DFT results

Q: What does DFT-HSE06 give for YSc₄GaN₆ (C2, #5) (at the lattice parameters of YSc₄InN₆)?
A: The theoretical VBM–CBM gap is 1.63 eV.

Q: What does DFT-PBEsol give for IrWO₅ (Amm2, #38) (-2% strain applied along the [010] axis)?
A: The volume per atom is 12.8 Å³ per atom.

Task: estimate the PET-MAD-S 1.6 (machine-learned potential) result for Ta₃V₃GaGe (R3, #146) ((101̄0) biaxial strain, ε = +1.5%).
Answer: volume per atom 15.5 Å³ per atom

Task: estimate the DFT-PBEsol result for NiAgIn (P3m1) (+2% uniaxial strain along [1-100]).
Answer: volume per atom 15.7 Å³ per atom

Q: What does mBJ give for YLuAl₂O₆ (P3̄m1, #164) ((101̄0) plane strained biaxially by +1.6%, remaining dimensions unchanged)?
A: The directionally averaged hole effective mass (harmonic mean) is 1.681 mₑ.

Task: estimate the DFT-r2SCAN result for HfNbN₂ (Cm, #8) ((001) biaxial strain, ε = +2%).
Answer: volume per atom 11.4 Å³ per atom

Q: What does DFT-PBEsol give for Ge2Bi2Te5 (Cm) (-2% biaxial strain in the (010) plane) (remark: doubtful: the gap is so narrow that the bands may be crossed or inverted)?
A: The theoretical lowest direct bandgap is 0.246 eV.

Task: estimate the DFT-PBEsol result for HfTi₃Si₄ (Pm, #6) ((001) biaxial strain, ε = -1%).
Answer: longest Ti bond length in the first coordination shell 2.821 Å and relative change in the (001) interplanar spacing 0.902 %